DFT results

amorphous InGaZnO4, H atom (of a hydroxyl; nearest O at 0.970 and 2.75 Å; its O has In at 2.18 Å (which has 5 O), In at 2.23 Å (6 O), In at 2.52 Å (6 O)) at interstitial H (charge +1; as a hydroxyl; nearest metals In at 2.6 Å, In at 2.6 Å, In at 2.8 Å, Ga at 3.3 Å and In at 3.3 Å)
functional: LAK on r2SCAN geometries
remark: such values missed their lab check, which had only other elements; a learned potential made the glass
²H QCC (C_Q): 0.292 MHz
quadrupolar asymmetry parameter η_Q: 0.07